Simulation summary

At the HSE06 level, a zinc–vacancy defect pair (ZnGa–VGa) in GaN (gallium nitride) (spin state with total moment 2 μB for defect charge 0 and 3 μB for defect charge -1, metastable form of the defect at charge 0) (remark: the same atoms are lower as another defect; may be a broken-symmetry spin state; the spin is unsure; the carrier's state changes on the way, so the curve is extrapolated; the carrier changes its orbital on the way; from an extrapolated curve; such barriers missed their lab check, and real ones can be far lower) shows a ΔE_b for electron capture, q = 0 (classical, from potential energy curves along the configuration coordinate) of 2.09 eV. At the r2SCAN level, a silicon–zinc defect pair (SiAl–ZnAl) in AlN (aluminum nitride) (in the q = 0 charge state) (remark: such values missed their lab check, which had only other elements) shows an initial-state Al 2p core-level shift ΔE_B with respect to the perfect crystal for the atom at 2.6 Å from the defect centre of 0.02 eV, an initial-state Al 2p core-level shift ΔE_B with respect to the perfect crystal for the atom at 2.7 Å from the defect centre of 0.05 eV, an aluminum 2p initial-state core-level shift (CLS) in binding energy with respect to the pristine crystal, for the one atom with the lower value among 2 inequivalent types 3.4 Å from the center of the defect of -0.21 eV, an initial-state Al 2p core-level binding energy shift relative to the pristine crystal for an atom 3.4 Å from the defect center (higher value of 2 inequivalent site types at that distance) of 0.25 eV, an aluminum 2p initial-state core-level shift (CLS) in binding energy with respect to the pristine crystal, for the one atom with the lower value among 2 inequivalent types 4.1 Å from the center of the defect of -0.22 eV and an initial-state Al 2p core-level binding energy shift relative to the pristine crystal, averaged over 3 atoms at 4.1 Å from the defect center (higher value of 2 inequivalent site types at that distance) of 0.26 eV. According to DD-PBE0, a single O2 molecule in an interstitial position in amorphous 2:1 Ga-Zn oxide (void-adjacent site where it sits as triplet O2 in charge state 0, neither O bonded to a metal, E_F at the CBM, relative to O2 gas) (remark: a learned potential made the glass; not checked against measurements, and a related check on crystals missed; without dispersion; one site in one model) has a defect formation energy E^f[X^q] for q = 0 of 0.76 eV, a defect formation energy E^f[X^q] for q = -1 of -0.68 eV and a defect formation energy E^f[X^q] for q = -2 of -2.45 eV. At the RPBE + harmonic transition-state theory on rescaled rev-vdW-DF2 geometries and vibrations level, F ingress at the Si-terminated (112) face of WSi2 (tetragonal) (4.8 fluorine adatoms per square nanometer (4 per cell), all left on the surface but the most weakly bound, which moves from its best buried site no deeper than 2.15 Å to its best site 2.15 to 4.3 Å deep) (remark: not checked against measurements; a host atom moved far off its site) shows a log10 k (k in s⁻¹) at 200 °C of -17.9, a log10 k (k in s⁻¹) at 300 °C of -12.5 and a log10 k (k in s⁻¹) at 400 °C of -8.7. At the r2SCAN+rVV10 level, one H2O molecule in amorphous-phase GeSe2 (closest guest–host pair H···Se at 2.30 Å, in one cell's bottleneck centred 1.84 Å from the nearest atom of the glass without the guest) (remark: a learned potential made the glass; a lower path may be missing) shows a hopping distance for the barrier crossing of 3.6 Å, a net displacement of the most displaced host atom in the barrier-crossing event of 0.9 Å, a diffusion barrier of that individual hop from its less stable site, with coarser settings of 0.12 eV and a diffusion barrier of that individual hop from its more stable site, with coarser settings of 0.40 eV. According to r2SCAN+rVV10, the reaction O-Mn(C5H5)* + H2O + H2O → O-Mn(OH)* + CpH + H2O (co-reactant's ligand exchange; following O-H* + MnCp2 → O-Mn(C5H5)* + CpH; the grafted Mn is bonded to one O and one OH of the surface) on hydroxylated α-cristobalite SiO2(101) with 4.9 single silanols per nm² (lateral cell area of 1.63 nm²) (remark: a second program differs on some of this step's energies; the reference surface isn't in its lowest form; the reference surface relaxed to a lower form) has a zero-point correction to ΔE_rxn, from the separated reactants to the separated products of 0.03 eV. At the G₀W₀@r2SCAN + r2SCAN relaxation energies level, chlorine replacing sulfur (ClS) in Zn4SeS3 (space group P-43m) (ordered alloy) (remark: the host's gap may be too narrow; not converged with the cell's size; not checked against measurements) shows a trap level E_t − E_v (+/-) of 3.19 eV. At the r2SCAN on r2SCAN+rVV10 geometries level, a surface Co atom (bonded to 7 Si, and to Cl of the adsorbate; 0.5 Å below the adsorbate-free surface's top heavy atom; one of 2 alike) beside intact adsorbed MoCl5 on CoSi2(111) without adsorbates, its outer trilayer consisting of one Co plane between two Si planes (adsorbed at an areal density of 0.91/nm²) (remark: at best metastable, as a reacted form is lower) shows a Bader atomic charge q(Co) in the electronic ground state of -0.80 e and a final-state Bader charge of Co, including the core-hole charge of -0.54 e. At the rev-vdW-DF2 level, the dissociation of IrO(acac)* into Ir(acac)* and O* on Ir(100) (acac: acetylacetonate) (remark: this method puts whole depositions too far uphill) shows a surface reaction energy ΔE, each adsorbate in its own cell of -0.23 eV. According to rev-vdW-DF2, an ordered monolayer of the alkene C14H25F3 (Ge-H* + R-CH=CH2 → Ge-CH2CH2R*, R = 12,12,12-trifluorododecyl) on H-terminated Ge(100)-(2×1) (one H per dimer atom) (coverage 3.13 molecules nm⁻², 2 per surface cell) (remark: not checked against measurements) has a SAM formation energy per molecule vs the unfunctionalized surface and gas-phase precursor (negative if exothermic) of -2.23 eV and an energy change per unit area on reaction of the gas with the uncoated surface (negative if energy is released) of -7.0 eV/nm². At the HSE06 (relaxed in HSE06) level, V_O in a-In-Ga-Sn-O (In:Ga:Sn = 1:1:1) (E_F − E_CBM = 0, Δμ = 0 with respect to ½O2) (remark: a learned potential made the glass; not checked against measurements) shows a formation energy spread (1σ) over sites at charge +2 of 0.72 eV. According to HSE06 on r2SCAN+rVV10 geometries, (Ca, Ge) co-doped layered hexagonal AlN with 16.7% Ca and 16.7% Ge on the cation sites, layers held flat (fully relaxed Al32Ca8Ge8N48 supercell, one special quasi-random structure) (remark: not checked against measurements) has a valence band edge relative to the wurtzite VBM, with levels aligned at the anions of 0.40 eV and a ΔCBM vs. wurtzite, anion alignment of 0.04 eV.